Calculated properties

Compound; experiment; Functional; Valence offset (film less substrate) [eV]; Conduction offset (film less substrate) [eV]
trigonal SiO2 (10-10)/cubic LaAlO3 (110) heterostructure; the interface of SiO2 with LaAlO3: valence band offset = 2.5 eV (LaAlO3's edge is the higher); r2SCAN+rVV10 with HSE06 band edges; -1.83; 1.16
NaCl (100)/AgAlS2 (110) heterostructure; -; r2SCAN+rVV10 with HSE06 band edges; -2.81; 0.679